First-principles data

Task: estimate the r²SCAN result for an O atom (bonded to 1 In and 3 Ga; to 1 In and 2 Ga without the defect; 3.19 Å from the defect) at interstitial H (charge +1; as a hydroxyl; nearest metals Zn at 2.2 Å, Zn at 2.4 Å, In at 2.5 Å, Ga at 2.7 Å and Ga at 2.8 Å) in glassy InGaZnO4 (remark: not checked against measurements; a learned potential made the glass; without the cell's charged background, about 0.2 eV higher per unit of positive charge; with the core hole its sign may differ).
Answer: O 1s binding energy shift in the initial-state approximation, relative to the O mean in the pristine film 0.10 eV and initial-state ΔBE(O 1s) vs. the same atom without the defect 0.25 eV